Within r²SCAN, hexagonal K2Lu3O13P3 (space group P63/m, no. 176) is found to have a static k value of 8.9.
Within r²SCAN, Th(CN2)2 (space group I4/mmm) is found to have a static k value of 14.7.